Relaxed structures from a DFT study of a free-standing (0001) film of 7 cation layers cut from wurtzite (P63mc) ZnO; 2×2 cell, with 2 × (OH⁻ added on the positive face and H⁺ added on the negative face) per 36 Å² cell

They can include metastable forms, forms that only their symmetry keeps from distorting, and reference structures, such as a clean host or a free molecule. Many lattices were held, and may come from another functional. Learned potentials proposed many of the starting structures, and made any amorphous part.

A film (4 H, 30 O and 28 Zn atoms), relaxed in r2SCAN+rVV10:
62
Lattice="6.4613 0 0 3.2307 5.5957 0 0 0 33.5" pbc="T T F"
H 6.492 1.863 7.017
H 4.876 4.657 7.018
O 3.254 1.858 7.962
O 6.474 1.852 7.981
O 4.859 4.649 7.982
O 8.1 4.655 7.965
Zn 4.751 0.857 8.566
Zn 1.732 0.979 8.634
Zn 3.136 3.654 8.569
Zn 6.578 3.776 8.637
O 1.604 0.911 10.571
O 4.851 0.92 10.562
O 3.236 3.717 10.565
O 6.45 3.707 10.574
Zn 6.447 1.839 11.228
Zn 3.241 1.855 11.206
Zn 4.832 4.64 11.227
Zn 8.087 4.655 11.205
O 3.231 1.85 13.175
O 6.462 1.851 13.188
O 4.847 4.654 13.187
O 8.077 4.653 13.174
Zn 1.619 0.924 13.834
Zn 4.844 0.92 13.83
Zn 3.228 3.716 13.817
Zn 6.465 3.72 13.821
O 1.619 0.925 15.8
O 4.848 0.925 15.797
O 3.233 3.719 15.78
O 6.465 3.72 15.782
Zn 3.234 1.863 16.443
Zn 6.464 1.863 16.442
Zn 4.849 4.647 16.424
Zn 8.08 4.647 16.425
O 3.236 1.87 18.411
O 6.467 1.87 18.41
O 4.85 4.635 18.384
O 8.081 4.635 18.385
Zn 1.621 0.901 19.008
Zn 4.852 0.901 19.009
Zn 3.235 3.742 19.076
Zn 6.466 3.742 19.075
O 1.62 0.868 20.965
O 4.851 0.868 20.966
O 3.235 3.762 21.046
O 6.466 3.762 21.045
Zn 3.235 1.849 21.508
Zn 6.466 1.849 21.508
Zn 4.851 4.651 21.782
Zn 8.081 4.651 21.782
O 3.234 1.821 23.436
O 6.465 1.821 23.436
O 4.849 4.673 23.795
O 8.079 4.673 23.795
Zn 1.619 0.998 24.134
Zn 4.849 0.998 24.133
Zn 3.233 3.55 24.402
Zn 6.464 3.551 24.402
O 1.62 2.565 25.532
O 4.85 2.565 25.532
H 1.621 2.433 26.483
H 4.851 2.433 26.483

A film (4 H, 30 O and 28 Zn atoms), relaxed in r2SCAN+rVV10:
62
Lattice="6.4613 0 0 3.2307 5.5957 0 0 0 33.3" pbc="T T F"
H 6.492 1.857 7.02
H 4.877 4.655 7.02
O 3.249 1.849 7.966
O 6.471 1.844 7.984
O 4.855 4.642 7.983
O 8.095 4.646 7.966
Zn 4.748 0.849 8.566
Zn 1.727 0.971 8.641
Zn 3.133 3.647 8.565
Zn 6.573 3.768 8.641
O 1.599 0.9 10.578
O 4.846 0.911 10.563
O 3.231 3.709 10.562
O 6.445 3.698 10.578
Zn 3.238 1.848 11.205
Zn 6.44 1.83 11.23
Zn 4.825 4.628 11.23
Zn 8.084 4.646 11.205
O 3.227 1.846 13.175
O 6.454 1.843 13.189
O 4.838 4.641 13.189
O 8.073 4.644 13.175
Zn 1.614 0.915 13.818
Zn 4.836 0.91 13.832
Zn 3.221 3.708 13.832
Zn 6.46 3.712 13.818
O 1.61 0.914 15.78
O 4.836 0.915 15.798
O 3.22 3.713 15.798
O 6.456 3.711 15.78
Zn 3.215 1.845 16.441
Zn 6.462 1.85 16.423
Zn 4.847 4.647 16.423
Zn 8.061 4.643 16.441
O 3.202 1.844 18.408
O 6.476 1.846 18.384
O 4.861 4.644 18.384
O 8.048 4.642 18.408
Zn 4.851 0.932 18.998
Zn 3.235 3.73 18.998
Zn 1.594 0.892 19.08
Zn 6.44 3.69 19.08
O 4.869 0.969 20.952
O 3.254 3.767 20.952
O 1.592 0.862 21.054
O 6.438 3.66 21.054
Zn 3.222 1.881 21.511
Zn 8.068 4.679 21.511
Zn 6.463 1.803 21.772
Zn 4.848 4.601 21.772
O 3.191 2.008 23.426
O 8.037 4.806 23.426
O 6.485 1.756 23.804
O 4.87 4.553 23.804
Zn 4.695 0.994 24.219
Zn 3.08 3.792 24.219
Zn 1.792 0.9 24.284
Zn 6.638 3.697 24.284
O 3.3 0.74 25.659
O 8.146 3.538 25.659
H 3.441 0.017 26.28
H 1.825 2.815 26.28
